Computed values

PBEsol on HSE06 geometries run on corundum (Al2O3), Ir incorporated on the Al sublattice, charge +3, spin 3/2, about C3 symmetry, nucleus: Ir with 6 O at 1.87 to 1.94 Å, part of the defect and with the most spin finished: spin density integrated over the atom's Voronoi cell = 1.341 electrons
PBEsol on HSE06 geometries run on monoclinic HfO2, Pb incorporated on the Hf sublattice, charge +1, spin 1/2, about C1 symmetry, nucleus: Pb with 7 O at 2.10 to 2.35 Å, part of the defect, 2.35 Å from the atom with the most spin finished: spin density integrated over the atom's Voronoi cell = -0.003 electrons
PBEsol on HSE06 geometries run on HfSiO4 [I4_1/amd], complex of F incorporated on the O sublattice and Ti incorporated on the Hf sublattice, charge 0, spin 1/2, about Cs symmetry, nucleus: Si with 4 O at 1.62 to 1.63 Å, 3.45 Å from the atom with the most spin finished: spin density integrated over the atom's Voronoi cell = 0.002 electrons
DD-PBE0 on HSE06 geometries run on Si, complex of a substitutional Pt impurity and a substitutional Sb impurity, charge 0, spin 1/2, about Cs symmetry, nucleus: Pt with 3 Si at 2.30 to 2.33 Å and 1 Sb at 2.55 Å, part of the defect and with the most spin finished: spin density integrated over the atom's Voronoi cell = 0.217 electrons
r²SCAN on HSE06 geometries run on zinc-blende SiGe [F-43m], Re on Si's site, an ordered alloy, charge +1, spin 1, about Td symmetry, nucleus: Re with 4 Ge at 2.46 Å, part of the defect and with the most spin finished: spin density integrated over the atom's Voronoi cell = 1.743 electrons
DD-PBE0 on HSE06 geometries run on HfZrO4 [Pc], complex of C incorporated on the O sublattice and W incorporated on the Hf sublattice, polar orthorhombic phase, Hf and Zr in alternate (001) planes, charge -1, spin 1/2, on the O site with 1 Hf and 2 Zr at a mean 2.11 Å, about C1 symmetry, nucleus: Hf with 7 O at 2.03 to 2.28 Å, 3.75 Å from the atom with the most spin finished: spin density integrated over the atom's Voronoi cell = 0.003 electrons
PBEsol on HSE06 geometries run on GaN, complex of Be incorporated on the Ga sublattice and a Ga vacancy, charge -1, spin 3/2, about C1 symmetry, nucleus: Ga with 4 N at 1.93 to 1.95 Å, 3.93 Å from the atom with the most spin finished: spin density integrated over the atom's Voronoi cell = 0.001 electrons
HSE06 run on cubic Y2O3 [Ia-3], complex of H at an interstitial site and H at an interstitial site, charge -1, spin 1/2, about C3 symmetry, nucleus: Y with 6 O at 2.27 to 2.31 Å, 4.36 Å from the atom with the most spin, mean of 3 alike (remark: this charge is never the stable one) finished: spin density integrated over the atom's Voronoi cell = 0.002 electrons, Np↑ − Np↓ in the atom's PAW sphere = 0.002 electrons, Nd↑ − Nd↓ in the atom's PAW sphere = 0.001 electrons, f component of the site's PAW-sphere spin magnetisation = 0.001 electrons
r²SCAN on HSE06 geometries run on AlN, Cr incorporated on the Al sublattice, charge -2, spin 5/2, about C3v symmetry, nucleus: Cr with 4 N at 2.13 to 2.15 Å, part of the defect and with the most spin finished: spin density integrated over the atom's Voronoi cell = 4.137 electrons
PBEsol on HSE06 geometries run on β-Ga2O3 [C2/m], Hf on Ga's site next to a vacancy of Ga, charge -1, spin 1/2, on the Ga site with 4 O at a mean 1.84 Å and the Ga site with 4 O at a mean 1.84 Å, about Cs symmetry, nucleus: Hf with 6 O at 2.04 to 2.08 Å, part of the defect, 3.74 Å from the atom with the most spin (remark: this charge is never the stable one) finished: spin density integrated over the atom's Voronoi cell = -0.001 electrons
PBEsol on HSE06 geometries run on rutile SnO2 [P42/mnm], Au on Sn's site, charge -1, spin 1, about D2h symmetry, nucleus: Au with 6 O at 2.13 to 2.16 Å, part of the defect and with the most spin (remark: the ground state is unsure) finished: spin density integrated over the atom's Voronoi cell = 0.889 electrons
HSE06 run on 4H-SiC [P63mc], Si on C's site next to interstitial F, 4H polytype, charge 0, spin 1/2, on the hexagonal site of C, about Cs symmetry, nucleus: Si with 3 C at 1.87 to 1.88 Å and 1 Si at 2.18 Å, 2.18 Å from the atom with the most spin, mean of 2 alike (remark: this charge is never the stable one) finished: spin density integrated over the atom's Voronoi cell = 0.018 electrons, local s-channel spin population (PAW-sphere projection) = 0.001 electrons, Np↑ − Np↓ in the atom's PAW sphere = 0.007 electrons, Nd↑ − Nd↓ in the atom's PAW sphere = 0.004 electrons
PBEsol on HSE06 geometries run on beta-Si3N4, complex of B incorporated on the Si sublattice and Ge incorporated on the Si sublattice, charge 0, spin 1/2, about Cs symmetry, nucleus: Si with 4 N at 1.72 to 1.74 Å, 3.5 Å from the atom with the most spin, mean of 2 alike finished: spin density integrated over the atom's Voronoi cell = 0.001 electrons
DD-PBE0 on HSE06 geometries run on m-ZrO2, complex of Ti incorporated on the Zr sublattice and an O vacancy, charge 0, spin 1, on the O site with 3 Zr at a mean 2.09 Å, about C1 symmetry, nucleus: Zr with 6 O at 2.04 to 2.16 Å, 4.14 Å from the atom with the most spin finished: spin density integrated over the atom's Voronoi cell = 0.152 electrons
DD-PBE0 on HSE06 geometries run on Ge, complex of a substitutional Bi impurity and a substitutional S impurity, at the measured lattice, charge 0, spin 1/2, about Cs symmetry, nucleus: Ge with 4 Ge at 2.44 to 2.45 Å, 2.44 Å from the atom with the most spin, mean of 2 alike (remark: this charge is never the stable one; sensitive to the k-mesh) finished: spin density integrated over the atom's Voronoi cell = 0.060 electrons
HSE06 run on hexagonal La2O3 [P-3m1], Si on La's site next to Sr on La's site, charge +1, spin 1/2, about C1 symmetry, nucleus: La with 7 O at 2.33 to 2.69 Å, 2.61 Å from the atom with the most spin (remark: a lower, rearranged state exists) finished: spin density integrated over the atom's Voronoi cell = 0.014 electrons, local s-channel spin population (PAW-sphere projection) = 0.001 electrons, Np↑ − Np↓ in the atom's PAW sphere = 0.012 electrons, Nd↑ − Nd↓ in the atom's PAW sphere = -0.002 electrons, f component of the site's PAW-sphere spin magnetisation = 0.003 electrons
PBEsol on HSE06 geometries run on zinc-blende GaP [F-43m], Te on P's site next to a vacancy of Ga, charge +1, spin 3/2, about C3v symmetry, nucleus: P with 3 Ga at 2.35 to 2.37 Å, with the most spin, mean of 3 alike (remark: the ground state is unsure; not a gapped ground state in this method) finished: spin density integrated over the atom's Voronoi cell = 0.499 electrons
PBEsol on HSE06 geometries run on ZnO, complex of Cu incorporated on the Zn sublattice and an O vacancy, charge 0, spin 1/2, about Cs symmetry, nucleus: Cu with 3 O at 1.91 to 1.95 Å, part of the defect and with the most spin (remark: this charge is never the stable one; not a gapped ground state in this method) finished: spin density integrated over the atom's Voronoi cell = 0.457 electrons